{"compound": "ZrTiGe2", "space_group": "Pmma", "system": "neutral Ti monovacancy, 32-atom supercell, referenced to the pure elements", "method": "DFT-PBEsol", "formation energy [eV]": 1.86}
{"compound": "(100) Hg2In surface", "space_group": "I4/mmm", "system": "9.2 Å thin film", "method": "PBE+D3", "work function [eV]": 4.03}
{"compound": "Co3Pt2Ni3", "space_group": "P-4m2", "system": "ε_biaxial = +0.8%, strain plane (001)", "method": "DFT-r2SCAN", "density of states within about 0.4 eV of the Fermi energy [states/eV per atom]": 0.824, "spin polarisation in the vicinity of the Fermi level [%]": -64.66, "maximum local spin moment [μ_B]": 2.062}
{"compound": "Al2NP", "space_group": "P3m1", "system": "(11-20) surface, 3.5 Å film", "method": "DFT-HSE06", "ionization potential [eV]": 6.38}